Task: estimate the r2SCAN result for a (1 1 1) slab of antifluorite Ca₂Si.
Answer: surface formation energy 0.55 J/m²

Q: What does r²SCAN+rVV10 give for VSb3S6 in P21/m?
A: The D_calc is 4.33 g cm⁻³, the energy relative to the most stable decomposition products is 21 meV atom⁻¹ and the atomisation energy per atom is 3.71 eV per atom.

Task: estimate the r2SCAN result for MnAl6 in Cmcm.
Answer: D_calc 3.39 g cm⁻³, energy relative to the most stable decomposition products 16 meV atom⁻¹, atomisation energy per atom 3.66 eV per atom and Fermi-level density of states 0.30 per eV per atom
As measured, it has a density of 3.307 g/cm³ (X-ray).

Q: What does r2SCAN give for trigonal Cr₂PtPdFeTe₄ in P3m1, #156?
A: The cell volume per atom is 24.9 A^3/atom.